{"compound": "gaseous SiFBr3", "system": "name: tribromofluorosilane", "method": "PBE0-D3(BJ)//ωB97X-D3(BJ)", "vertical ionization energy [eV]": 10.57, "adiabatic ionization energy [eV]": 10.41}
{"compound": "gaseous BF3(OH2)", "system": "name: aquatrifluoroboron", "method": "B2GP-PLYP-D3(BJ)//ωB97X-D3(BJ)", "remark": "not checked against measurements; an electronic state is unsure", "vertical ionization energy [eV]": 14.43}
{"compound": "gaseous BiH", "system": "name: bismuth monohydride", "method": "B2GP-PLYP-D3(BJ)//ωB97X-D3(BJ)", "remark": "not checked against measurements", "vertical ionization energy [eV]": 8.01, "vertical electron affinity [eV]": 1.16, "adiabatic electron affinity [eV]": 1.18, "anion vertical detachment energy [eV]": 1.17}
{"compound": "gaseous SeBr(NH2)", "system": "name: amidobromoselenium", "method": "ωB97M-V//ωB97X-D3(BJ)", "remark": "not checked against measurements", "vertical ionization energy [eV]": 8.97, "adiabatic ionization energy [eV]": 8.58, "vertical electron affinity [eV]": 0.18, "adiabatic electron affinity (the anion is in loosely held pieces) [eV]": 1.87}
{"compound": "gaseous InCl3(NCMe)", "system": "name: (acetonitrile)trichloroindium", "method": "r²SCAN-D4//ωB97X-D3(BJ)", "remark": "not checked against measurements", "vertical ionization energy [eV]": 9.94, "adiabatic ionization energy [eV]": 9.57, "adiabatic electron affinity (the anion is in loosely held pieces) [eV]": 2.09, "anion vertical detachment energy (the anion is in loosely held pieces) [eV]": 3.99}
{"compound": "gaseous chd", "system": "name: 1,3-cyclohexadiene", "method": "B2GP-PLYP-D3(BJ)//ωB97X-D3(BJ)", "vertical ionization energy [eV]": 8.27, "adiabatic ionization energy [eV]": 8.00}
{"compound": "gaseous B(NHMe)3", "system": "name: tris(methylamino)borane", "method": "B2GP-PLYP-D3(BJ)//ωB97X-D3(BJ)", "vertical ionization energy [eV]": 8.16}
{"compound": "gaseous HfI4", "system": "name: hafnium tetraiodide", "method": "ωB97M-V//ωB97X-D3(BJ)", "remark": "not checked against measurements", "vertical ionization energy [eV]": 9.57, "adiabatic ionization energy [eV]": 9.35, "adiabatic electron affinity [eV]": 1.74}
{"compound": "gaseous SnH2Br", "system": "name: bromodihydridotin", "method": "B2GP-PLYP-D3(BJ)//ωB97X-D3(BJ)", "remark": "not checked against measurements", "vertical ionization energy [eV]": 8.56, "adiabatic ionization energy [eV]": 7.69, "vertical electron affinity [eV]": 1.88, "adiabatic electron affinity [eV]": 2.59, "anion vertical detachment energy [eV]": 3.06}
{"compound": "gaseous SiOI", "system": "name: iodooxosilicon", "method": "ωB97M-V//ωB97X-D3(BJ)", "remark": "not checked against measurements", "vertical ionization energy [eV]": 9.45, "vertical electron affinity [eV]": 2.78, "adiabatic electron affinity [eV]": 3.42, "anion vertical detachment energy [eV]": 3.62}
{"compound": "gaseous In(OH)2", "system": "name: dihydroxoindium", "method": "B2GP-PLYP-D3(BJ)//ωB97X-D3(BJ)", "remark": "not checked against measurements", "vertical ionization energy [eV]": 8.55, "adiabatic ionization energy [eV]": 7.71, "vertical electron affinity [eV]": 1.93, "adiabatic electron affinity [eV]": 2.42, "anion vertical detachment energy [eV]": 2.75}
{"compound": "gaseous GeH(NMe2)", "system": "name: (dimethylamido)hydridogermanium", "method": "PBE0-D3(BJ)//ωB97X-D3(BJ)", "remark": "not checked against measurements", "vertical ionization energy [eV]": 8.57, "adiabatic ionization energy [eV]": 8.22, "adiabatic electron affinity [eV]": 0.33, "anion vertical detachment energy [eV]": 0.56}
{"compound": "gaseous MoCl5(NCO)", "system": "name: pentachloro(isocyanato)molybdenum", "method": "B2GP-PLYP-D3(BJ)//ωB97X-D3(BJ)", "remark": "not checked against measurements", "vertical ionization energy [eV]": 10.67, "adiabatic ionization energy (the cation is rearranged) [eV]": 9.54, "vertical electron affinity [eV]": 4.07, "adiabatic electron affinity [eV]": 4.42, "anion vertical detachment energy [eV]": 4.36}
{"compound": "gaseous APTES", "system": "name: (3-aminopropyl)triethoxysilane", "method": "B2GP-PLYP-D3(BJ)//ωB97X-D3(BJ)", "vertical ionization energy [eV]": 8.84, "adiabatic ionization energy [eV]": 7.82}
{"compound": "gaseous RuH2", "system": "name: ruthenium dihydride", "method": "r²SCAN-D4//ωB97X-D3(BJ)", "remark": "not checked against measurements", "vertical ionization energy [eV]": 8.37, "adiabatic ionization energy (the cation is rearranged) [eV]": 7.69, "vertical electron affinity [eV]": 0.60, "adiabatic electron affinity [eV]": 0.85, "anion vertical detachment energy [eV]": 1.95}
{"compound": "gaseous SiCl(NMe2)", "system": "name: chloro(dimethylamido)silicon", "method": "B2GP-PLYP-D3(BJ)//ωB97X-D3(BJ)", "remark": "not checked against measurements", "vertical ionization energy [eV]": 8.99, "adiabatic ionization energy [eV]": 8.47, "adiabatic electron affinity [eV]": 0.18, "anion vertical detachment energy [eV]": 1.10}
{"compound": "gaseous ZrCl3(acac)", "system": "name: (acetylacetonato)trichlorozirconium", "method": "PBE0-D3(BJ)//ωB97X-D3(BJ)", "remark": "not checked against measurements", "vertical ionization energy [eV]": 9.51, "adiabatic ionization energy [eV]": 9.03, "vertical electron affinity [eV]": 1.31, "adiabatic electron affinity [eV]": 1.78, "anion vertical detachment energy [eV]": 2.28}
{"compound": "gaseous Mo(MeCp)2", "system": "name: bis(methylcyclopentadienyl)molybdenum", "method": "r²SCAN-D4//ωB97X-D3(BJ)", "vertical ionization energy [eV]": 5.79, "adiabatic ionization energy [eV]": 5.68}
{"compound": "gaseous RhI2", "system": "name: rhodium diiodide", "method": "CCSD(T)//ωB97X-D3(BJ)", "remark": "not checked against measurements; a ground state's spin is unsure", "vertical ionization energy [eV]": 8.99, "adiabatic ionization energy (the cation is rearranged) [eV]": 8.76, "adiabatic electron affinity [eV]": 3.57}
{"compound": "gaseous GaH2(SMe)", "system": "name: dihydrido(methanethiolato)gallium", "method": "r²SCAN-D4//ωB97X-D3(BJ)", "remark": "not checked against measurements", "vertical ionization energy [eV]": 9.21, "adiabatic ionization energy [eV]": 8.79, "adiabatic electron affinity [eV]": 0.50, "anion vertical detachment energy [eV]": 1.32}
{"compound": "gaseous ZnCl2(AsH3)", "system": "name: (arsine)dichlorozinc", "method": "B2GP-PLYP-D3(BJ)//ωB97X-D3(BJ)", "remark": "not checked against measurements", "vertical ionization energy [eV]": 10.28, "vertical electron affinity [eV]": 0.14, "adiabatic electron affinity [eV]": 0.86, "anion vertical detachment energy [eV]": 2.25}
{"compound": "gaseous Fe(iPr-amd)", "system": "name: (N,N'-diisopropylacetamidinato)iron", "method": "ωB97M-V//ωB97X-D3(BJ)", "remark": "not checked against measurements; a ground state's spin is unsure", "vertical ionization energy [eV]": 5.88, "adiabatic ionization energy [eV]": 5.58, "vertical electron affinity [eV]": 0.43, "adiabatic electron affinity [eV]": 0.58}
{"compound": "gaseous Ga(SMe)3", "system": "name: tris(methanethiolato)gallium", "method": "PBE0-D3(BJ)//ωB97X-D3(BJ)", "remark": "not checked against measurements", "vertical ionization energy [eV]": 8.56, "adiabatic ionization energy [eV]": 8.46, "adiabatic electron affinity [eV]": 0.84, "anion vertical detachment energy [eV]": 2.03}
{"compound": "gaseous YH(vinyl)2", "system": "name: hydridodivinylyttrium", "method": "CCSD(T)//ωB97X-D3(BJ)", "remark": "not checked against measurements", "vertical ionization energy [eV]": 8.91, "adiabatic ionization energy (the cation is rearranged) [eV]": 5.65, "vertical electron affinity [eV]": 0.26, "adiabatic electron affinity [eV]": 0.56, "anion vertical detachment energy [eV]": 0.74}